Calculations on AlB2-type MgB2 (P6/mmm) with r2SCAN meta-GGA yield a density of states within about 0.4 eV of the Fermi level of 0.211 states/eV per atom. With PBE+D3(BJ), we obtain for the I_Se defect in NbSn3S6Se2 (No. 164) (substitution level 1/6) a density of states within about 0.4 eV of the Fermi level of 0.295 states/eV per atom. With revPBE, we obtain for WCu5 (No. 182) a density of states within about 0.4 eV of the Fermi level of 0.639 states/eV per atom. Calculations on RuNbO4 (Cmmm) with DFT-LDA yield a density of states within about 0.4 eV of the Fermi level of 0.665 states/eV per atom.